## cubic LiPdIn₂ [Fm-3m]
r²SCAN results
mean Bader atomic volume of lithium: 3.5 Å3
mean Bader atomic volume of palladium: 22.2 Å3
mean Bader atomic volume of indium: 22.3 Å3

## monoclinic potassium dichromate [C2/c]
r²SCAN results
mean Bader atomic volume of potassium: 19.5 Å3
mean Bader atomic volume of chromium: 7.3 Å3
mean Bader atomic volume of oxygen: 17.7 Å3